Ni3AuSb8 [R-3], (0001) surface, 3.6 Å film by r2SCAN+rVV10 (remark: doubtful) -> mean density of states in a window of roughly ±0.2 eV centred on E$_{F}$ 0.459 states/eV per atom
La$_{2}$AuZnSi$_{2}$(11$\bar{2}$0) surface [P$\bar{6}$m2], 6.4 Å thick film by GGA-PBEsol -> mean density of states in a window of roughly ±0.2 eV centred on E$_{F}$ 0.657 states/eV per atom
fluorite-type platinum dialuminide [Fm$\bar{3}$m] by LDA -> mean density of states in a window of roughly ±0.2 eV centred on E$_{F}$ 0.396 states/eV per atom, mean Fermi speed 9.893 10⁵ m/s
MnCu$_{3}$Al$_{6}$(11$\bar{2}$0) surface [P3m1], 4.1 Å thick film by HSE12s (remark: doubtful) -> mean density of states in a window of roughly ±0.2 eV centred on E$_{F}$ 0.279 states/eV per atom
TiMo$_{3}$ [Cmmm] by WC+SOC -> mean density of states in a window of roughly ±0.2 eV centred on E$_{F}$ 0.896 states/eV per atom, mean Fermi speed 4.323 10⁵ m/s
beta-wolfram by HSE03 (remark: doubtful) -> mean density of states in a window of roughly ±0.2 eV centred on E$_{F}$ 0.257 states/eV per atom
Pd$_{6}$Sb$_{2}$P(10$\bar{1}$0) surface [P$\bar{6}$2m], 6.0 Å thick film by GGA-PBEsol -> mean density of states in a window of roughly ±0.2 eV centred on E$_{F}$ 0.383 states/eV per atom
Nb$_{6}$WMo$_{5}$(001) surface [Immm], 20.3 Å thick film by LDA -> mean density of states in a window of roughly ±0.2 eV centred on E$_{F}$ 0.740 states/eV per atom
Sc$_{6}$IrSb$_{2}$(10$\bar{1}$0) surface [P$\bar{6}$2m], 6.6 Å thick film by GGA-PBEsol -> mean density of states in a window of roughly ±0.2 eV centred on E$_{F}$ 1.275 states/eV per atom
NiAuIn$_{2}$(10$\bar{1}$0) surface [P$\bar{3}$m1], 14.4 Å thick film by HSE -> mean density of states in a window of roughly ±0.2 eV centred on E$_{F}$ 0.315 states/eV per atom
cubic Rb3Bi [Fm-3m], (110) surface, 15.8 Å film by GGA-PBEsol -> mean density of states in a window of roughly ±0.2 eV centred on E$_{F}$ 0.762 states/eV per atom
Ni2Si [Pmmn], (010) surface, 7.5 Å film by HSEsol -> mean density of states in a window of roughly ±0.2 eV centred on E$_{F}$ 0.322 states/eV per atom
LaHfAu$_{2}$Ga$_{2}$ [P$\bar{6}$m2] by HSE12s -> mean density of states in a window of roughly ±0.2 eV centred on E$_{F}$ 0.626 states/eV per atom
TiAgAl$_{2}$(110) surface [P4mm], 8.4 Å thick film by r²SCAN -> mean density of states in a window of roughly ±0.2 eV centred on E$_{F}$ 0.595 states/eV per atom
MgRuCoSi(110) surface [F$\bar{4}$3m], 10.3 Å thick film by vdW-DF-cx -> mean density of states in a window of roughly ±0.2 eV centred on E$_{F}$ 0.844 states/eV per atom
Rh4NiIn5 [P4/mmm], (110) surface, 4.4 Å film by HSE -> mean density of states in a window of roughly ±0.2 eV centred on E$_{F}$ 0.361 states/eV per atom
Cu3Al4 [R-3m], (11-20) surface, 7.0 Å film by r²SCAN -> mean density of states in a window of roughly ±0.2 eV centred on E$_{F}$ 0.390 states/eV per atom
Ti$_{4}$TaAl$_{5}$ [P4/mmm] by HSE -> mean density of states in a window of roughly ±0.2 eV centred on E$_{F}$ 0.515 states/eV per atom
Au$_{8}$CuGe$_{2}$(010) surface [C2/m], 5.3 Å thick film by HISS -> mean density of states in a window of roughly ±0.2 eV centred on E$_{F}$ 0.212 states/eV per atom
HfAs(001) surface [Cmcm], 10.9 Å thick film by optB86b-vdW -> mean density of states in a window of roughly ±0.2 eV centred on E$_{F}$ 0.543 states/eV per atom
LaPdGaAl$_{2}$, (100) film, approximately 9 Å in thickness, {100}-oriented in the parent tetragonal frame, silicon in place of the outermost aluminum by HSE -> mean density of states in a window of roughly ±0.2 eV centred on E$_{F}$ 0.386 states/eV per atom
Sc3NiAu2 [P-3m1], (10-10) surface, 12.1 Å film by HSEsol -> mean density of states in a window of roughly ±0.2 eV centred on E$_{F}$ 0.554 states/eV per atom
YAuBi$_{2}$(101) surface [P4/nmm], 8.3 Å thick film by HSE -> mean density of states in a window of roughly ±0.2 eV centred on E$_{F}$ 0.365 states/eV per atom
Ta3WRu2 [P4/mmm], (101) surface, 12.0 Å film by HSE -> mean density of states in a window of roughly ±0.2 eV centred on E$_{F}$ 0.516 states/eV per atom